According to PET-MAD-S 1.6 (machine-learned potential), CVMo [P3m1] (superlattice period 1 + 1) has a ΔE_f of -0.38 eV atom⁻¹.

At the DFT-PBEsol level, Ni₂PdPtSi₂ [P2₁/m] (superlattice period 2 + 2) shows a D(E) averaged from about 0.4 eV below to about 0.4 eV above E_F of 0.199 states/eV per atom.

At the MACE-MPA-0+D3(BJ) (machine-learned potential) level, InGaAs₂ [P3m1] (superlattice period 3 + 3) shows a bulk modulus K of 60 GPa.

At the MS-B86bl level, Ni₂BC [C2/m] (superlattice period 2 + 2) shows a ΔE_f of 0.18 eV atom⁻¹.

At the DFT-r2SCAN level, Au₈CuAgIn₂ [Pmma] (superlattice period 2 + 2) shows an average distance between Cu and its 10 nearest neighbours of 2.836 Å.

At the DFT-PBEsol level, Hf₄C₂TeSe [R3m] (superlattice period 2 + 2) shows a ΔE_f of -1.07 eV atom⁻¹.

At the vdW-DF level, NbMoCN [P-6m2] (4 + 4 superlattice) shows a mean atomic volume of 11.1 Å3/atom.

According to DFT-PBEsol, MgZnS₂ [P3m1] (superlattice period 2 + 2) has a bulk modulus K of 67 GPa.

According to MACE-MPA-0 (machine-learned potential), Sr₂Sb₂O₄BrCl [Pm] (superlattice period 1 + 1) has a ΔE_f of -2.19 eV atom⁻¹.

At the r2SCAN+rVV10 level, Mn₂FeIr₂CoAl₂ [P4̄m2] shows a largest on-site spin moment of 3.456 Bohr magnetons.

According to DFT-PBEsol, CuAgIn2Te4 [Pm] (2 + 2 superlattice) has a mean atomic volume of 31.4 Å3/atom.

At the DFT-PBEsol level, ZrTiPt2Si4 [C2/m] (2 + 2 superlattice) shows a ΔE_f of -0.80 eV atom⁻¹.